Computed values

| compound | symmetry | method | ΔEf [eV per atom] |
|---|---|---|---|
| PtHf3 | Pm-3n | SOGGA | -0.55 |